First-principles data

r2SCAN+rVV10 gives P63/m Ba4Ta2O9(0001) on P63/mmc K3Bi(0001) a separation work of 1.00 J/m^2, a shortest interatomic distance across the interface of 2.64 Å and an interface dipole of -0.584 eV.
r2SCAN+rVV10 gives cubic Mo3Ge (111) on top of cubic actinium (111) a separation work of 2.95 J/m^2, a shortest interatomic distance across the interface of 3.00 Å and a work function of Mo3Ge minus that of Ac of 1.34 eV.
r2SCAN+rVV10 predicts that hexagonal zinc sulfide (10-10) [4H polytype] on top of monoclinic scandium tantalate (11-1) has a separation work of 0.710 J/m^2, a shortest interatomic distance across the interface of 1.95 Å and an interface dipole of 0.504 eV.
r2SCAN+rVV10 predicts that the chromium (110)–scandium oxide (110) interface (remark: this method failed a lab check: a work of adhesion's change between two substrates) has an ideal work of separation (W_sep) of 1.70 J/m^2, a work of adhesion (capped at twice the metal surface energy) of 1.70 J/m^2 and a contact angle (CA) of 117 deg.